First-principles data

RPBE predicts that Si diffusion along the Σ17 (530)[001] symmetric tilt grain boundary in bcc W (remark: the same calculation in r2SCAN missed its lab check) has an E_segr vs the solute in its ground-state site in bulk W (<0 = bound) of -1.17 eV.